First-principles data

r2SCAN ΔSCF on r2SCAN+rVV10 geometries gives a C atom (in a molecule with no bond to the surface; bonded to 2 H and 2 C; one of 2 alike) of intact adsorbed BuSH on α-cristobalite SiO2(101) with 4.9 Q³ silanols/nm² (areal coverage of 0.61 per square nanometer) (remark: its lab check passed, but had no case like this) a C 1s binding energy (referenced to the vacuum level of the adsorbate-free surface, calibrated to one measured line) of 290.24 eV. PBEsol ΔSCF on r2SCAN+rVV10 geometries predicts that a C atom (in C6H5CoO; bonded to H, 2 C and Co; one of 5 alike) of reacted CoCp(CO)2 (split into C6H5CoO (on Ru) and CO (on Ru)) on clean Ru(0001) (areal coverage of 0.99 per square nanometer) (remark: its lab check passed, but had no case like this; other products may be lower) has an EB(C 1s) (EF = 0, calibrated to one experimental line) of 284.27 eV.